Within r2SCAN meta-GGA, Sr2PdAgP2 (P-6m2) is found to have a mean Bader charge on strontium atoms of 1.45 e, a mean Bader charge on palladium atoms of -0.54 e, a mean Bader charge on silver atoms of -0.22 e and a mean Bader charge on phosphorus atoms of -1.07 e.
YbVO3 (P-1) was studied in r2SCAN+U, where its mean Bader charge on ytterbium atoms equals 2.00 e, its mean Bader charge on vanadium atoms equals 2.02 e and its mean Bader charge on oxygen atoms equals -1.34 e.
BaSrMgSi2O7 (No. 4) was studied in r2SCAN meta-GGA, where its mean Bader charge on barium atoms equals 1.64 e, its mean Bader charge on strontium atoms equals 1.67 e, its mean Bader charge on magnesium atoms equals 1.76 e, its mean Bader charge on silicon atoms equals 3.30 e and its mean Bader charge on oxygen atoms equals -1.67 e.
Cr2FeN (No. 63) was studied in r2SCAN meta-GGA, where its mean Bader charge on chromium atoms equals 0.83 e, its mean Bader charge on iron atoms equals -0.13 e and its mean Bader charge on nitrogen atoms equals -1.53 e.
Sc2PtS (Cmcm) was studied in r2SCAN meta-GGA, where its mean Bader charge on scandium atoms equals 1.68 e, its mean Bader charge on platinum atoms equals -1.82 e and its mean Bader charge on sulfur atoms equals -1.53 e.
Within r2SCAN meta-GGA, Sr2ZnN2 (No. 139) is found to have a mean Bader charge on strontium atoms of 1.46 e, a mean Bader charge on zinc atoms of 0.52 e and a mean Bader charge on nitrogen atoms of -1.72 e.
Cr2AlB2 (P4/mbm) was studied in r2SCAN meta-GGA, where its mean Bader charge on chromium atoms equals 0.44 e, its mean Bader charge on aluminum atoms equals 2.14 e and its mean Bader charge on boron atoms equals -1.51 e.
MoNi12Ga3 (No. 123) was studied in r2SCAN meta-GGA, where its mean Bader charge on molybdenum atoms equals 0.80 e, its mean Bader charge on nickel atoms equals -0.18 e and its mean Bader charge on gallium atoms equals 0.44 e.
Within r2SCAN meta-GGA, Ba2Zn3Ga4Al (No. 115) is found to have a mean Bader charge on barium atoms of 1.19 e, a mean Bader charge on zinc atoms of -0.25 e, a mean Bader charge on gallium atoms of -0.61 e and a mean Bader charge on aluminum atoms of 0.80 e.
molysite (FeCl3) (No. 148) was studied in r2SCAN+U+rVV10, where its mean Bader charge on iron atoms equals 1.68 e and its mean Bader charge on chlorine atoms equals -0.56 e.
C30H26N12S2 (P-1) was studied in r2SCAN+rVV10, where its mean Bader charge on carbon atoms equals 0.32 e, its mean Bader charge on hydrogen atoms equals 0.14 e, its mean Bader charge on nitrogen atoms equals -1.08 e and its mean Bader charge on sulfur atoms equals -0.10 e.
ScHf2Fe (No. 63) was studied in r2SCAN meta-GGA, where its mean Bader charge on scandium atoms equals 1.31 e, its mean Bader charge on hafnium atoms equals 0.41 e and its mean Bader charge on iron atoms equals -2.13 e.